DFT results

With DFT-r2SCAN, we obtain for the (Hᵢ + V_O) complex in cubic scandium oxide (space group Ia3̄, no. 206) (charge state -1) (remark: such values missed their lab check, which had only other elements) a Sc 2p initial-state CLS (binding-energy scale, perfect-crystal reference) of one atom at a distance of 4.6 Å from the defect centre of -0.37 eV and a Sc 2p initial-state CLS (binding-energy scale, perfect-crystal reference) of one atom at a distance of 4.8 Å from the defect centre of -0.38 eV.